formula	space group	case	functional	γ_surf [J/m²]
Cu2ZrTe2Se	C2/m	(40-1) surface, ending in Te over Cu and Te	r²SCAN	0.2
BiSbS3	Pnma	(100) face, S-terminated, with Sb beneath	r2SCAN+rVV10	0.3
ScPtGa2	Cmcm	(021) face, Sc-terminated, with 2 Ga beneath	r²SCAN	1.5
YMg4Cu	Cmmm	(100) face, terminated by 2 Mg, with 2 Mg, Y, 2 Cu and 2 Mg beneath	r²SCAN	1.0
Sc2WO6	P4_2/mnm	(001) face, Sc-terminated, with 2 O beneath	r²SCAN	1.5
GaNbO4	C2/m	(100) face, O-terminated, with Nb beneath	r²SCAN	1.1
BaSeF	C2/m	(10-1) face, Ba-terminated, with Se beneath	r2SCAN+rVV10	0.6
YScCu	Pnma	(101) face, YCu-terminated, with Y beneath	r²SCAN	1.2
CaSn2O5	P-1	(010) surface, ending in O over O and Ca	r²SCAN	1.3
LiMnVF6	P4_2nm	(100) face, terminated by 3 F, with LiMnV beneath	r2SCAN+U	0.8
Ca2HfSnN4	P2/m	(31-1) face, terminated by N (out of Ca2HfSnN4), with Ca2HfSnN3 (out of Ca2HfSnN4) and Ca2HfSnN4 beneath	r²SCAN	1.7
C24H28B2CaN16O2	P-1	(011) face, terminated by H (out of C2H2N), with CHN (out of C3H3N), half a layer of C2N2, C2H2 (out of C3H3N), H, H, C2H2, C2HN (out of C2H2N) and N beneath	r2SCAN+rVV10	0.3
In2TiO3	Pnma	(100) face, O-terminated, with O and In beneath	r2SCAN+U	0.3
Ag4CuF5	I4/m	(310) face, F-terminated, with F and Ag beneath	r²SCAN	0.6
SnSO4	Pnma	(001) face, terminated by 2 O, with Sn and S beneath	r2SCAN+rVV10	0.4
SrRhF6	P-1	(01-1) face, F-terminated, with F and F beneath	r²SCAN	0.2
LaY5S6	C2/m	(131) face, LaY5S6-terminated, with LaY5S6 beneath	r²SCAN	0.7
Hf3Zr2Fe2	C2/m	(100) face, terminated by half a layer of Hf, with Hf and Zr beneath	r²SCAN	1.8
La3In5	Cmcm	(111) face, La-terminated, with La and 2 In beneath	r²SCAN	0.8
ZrMnSi	Pnma	(100) surface, ending in Zr over Mn	r²SCAN	2.5
Pt3Ge	C2/m	(110) face, Pt-terminated, with Pt2Ge beneath	r²SCAN	1.4
C15 TmAl2	-	(110) face, terminated by half a layer of Al, with TmAl beneath	r²SCAN	1.5
BaAg	Pnma	(001) face, Ba-terminated, with Ag beneath	r²SCAN	0.5
double perovskite Sr2NiTeO6	C2/m	(110) face, terminated by half a layer of Ni, with O beneath	r2SCAN+U	1.2
W2MnB2	P4/mbm	(100) face, terminated by half a layer of Mn, with B beneath	r²SCAN	3.3
BaZnF4	Cmc21	(100) surface, ending in BaZnF4 over BaZnF4	r²SCAN	0.5
Ti2NbSi6	C222	(001) face, TiSi2-terminated, with NbSi2 beneath	r²SCAN	2.1
BaCaCrF7	P2/c	(010) face, terminated by half a layer of F, with 2 F beneath	r2SCAN+U	0.6
Ba15SrCa4	P4/mmm	(001) face, terminated by half a layer of BaSr, with 2 Ba beneath	r²SCAN	0.4
TiNb3S6	P6_322	(0001) face, terminated by half a layer of Ti, with 3 S beneath	r²SCAN	1.0
Ti4O	Pmmm	(001) surface, ending in half a plane of Ti2O over 2 Ti	r²SCAN	2.5
RbNdW2O8	C2/c	(20-1) face, terminated by O (out of 3 O), with 2 O (out of 3 O), W, O, RbNd, O, W, 3 O, 3 O and W beneath	r²SCAN	0.7